optB88-vdW run on Li2KInCl6 [R-3] finished: volume = 26.3 Å³/atom
DFT (r2SCAN) run on LuAu2Si2 [I4/mmm] finished: volume = 18.0 Å³/atom
HISS+SOC run on Sr2PtAl [R3m] finished: volume = 34.2 Å³/atom
r²SCAN+SOC run on D019 Ti3In [P63/mmc] finished: volume = 18.0 Å³/atom